Computed values

Formula & Symmetry & Case & Functional & Electronic DOS in a window of about ±0.4 eV centered on the Fermi energy [states/eV per atom] & Spin polarization ratio near the Fermi energy [%] & net μ_spin per cell [μ_B] & max. atomic spin moment ms [μ_B] \\
\hline
monoclinic Fe3PtPd3Ni5 & Pm, No. 6 & Pt_Fe^× defect (next to 6 Ni, 4 Pd and 2 Pt), 24-site supercell & HSE & 0.335 & -30.83 & 28.87 & 3.666 \\